Simulation summary

Task: estimate the r²SCAN result for Sr2Ru2NiIrAs4 (C222, #21) (remark: without LO-TO splitting).
Answer: top optical phonon 276 cm-1